Computed values

When (Ga, Y)-codoped w-AlN with Ga on 12.5% and Y on 12.5% of cation sites (cell and ions relaxed to zero stress, single Al36Ga6Y6N48 SQS cell) is calculated with DFT-r2SCAN, the static dielectric tensor component ε_11 = ε_22 at constant strain (3 ∥ c) is 9.11 and the ε_33^S (static) is 10.90.
We ran DFT-r2SCAN on Y-doped wurtzite AlN with Y on 33.3% of cation sites ((0001) growth plane, +2% biaxial strain, disorder represented by a single quasi-random Al32Y16N48 supercell) (remark: not checked against measurements) and found that its static dielectric tensor component ε_11 = ε_22 at constant strain (3 ∥ c) is 10.83 and its ε_33^S (static) is 14.86.